Computed values

GeO2Zn in No. 99, P = 1 GPa / rev-vdW-DF2 / electron band mass 0.89 m_e
NNbO in No. 109, P = 16 GPa / RPBE / electron band mass 0.31 m_e
double perovskite MgO6Pb2Te in No. 225, (001) in-plane biaxial strain of -0.75% / AM05 / electron band mass 0.48 m_e
BiO6Pb2Ta in No. 225 / DFT (r2SCAN) / electron band mass 0.34 m_e
GeN8Si5 in No. 6, (001) in-plane biaxial strain of +3% / DFT (PBE) / electron band mass 0.44 m_e
LaH2F in P6/mmm / DFT (PBEsol) / electron band mass 1.60 m_e
NaReO4 in I41/a, +3.6% biaxial strain in the (001) plane, other dimensions held / r2SCAN+rVV10 / electron band mass 3.71 m_e
Mo2STe3 in P3m1 / DFT-LDA (remark: doubtful: the gap is so narrow that the bands may be inverted) / electron band mass 0.82 m_e
LaYAl2O6 in R32, -0.5% biaxial strain in the (0001) plane / revPBE / electron band mass 1.26 m_e
YSc2Al2N5 in R3m / DFT (PBE) (remark: doubtful: the gap is so narrow that the bands may be inverted) / electron band mass 0.29 m_e
AlAs6Ga5 in No. 115, P = 6 GPa / MS2 (remark: doubtful) / electron band mass 0.31 m_e
ferroelectric orthorhombic O2Zr / DFT (PBEsol) (remark: doubtful) / electron band mass 1.81 m_e
Ba2O9SrTi3 in No. 65, -1.2% [100] uniaxial strain / DFT (r2SCAN) / electron band mass 0.62 m_e
Br4MgZn in No. 65 / DFT (PBE) / electron band mass 0.28 m_e
Mo4SSe7 in Pm, -1.5% biaxial strain in the (001) plane / DFT-LDA (remark: doubtful) / electron band mass 0.52 m_e
MgS2Se2Zn3 in No. 156 / rSCAN / electron band mass 0.18 m_e